Calculated properties

formula, symmetry, method, result, measured
Co2Mo, Fd-3m, DFT (r2SCAN), lowest optical phonon at the zone centre (negative if imaginary) 122.6 cm⁻¹, -
CdMgSSe4TeZn4, P1, PET-OMAD-S+D3(BJ) (machine-learned potential), shear modulus (Hill average) 20.77 GPa; Young's modulus (Hill average) 55.96 GPa; highest zone-centre vibration of the computed cell 359.1 cm⁻¹; energy of mixing from Mg2Zn4Se4STe and Cd2Zn4Se4STe in the P1 structure 3.602 meV/atom; Poisson's ratio (Hill average) 0.347; longitudinal speed of sound in a polycrystal 4.148 km/s, -
CSiTiV, Pmm2, hybrid DFT (HSE06), formation energy -0.34 eV/atom, -
BeO, I4/m, DFT (PBEsol), theoretical smallest direct gap 6.478 eV, BeO (P63mc): band gap 10.5 eV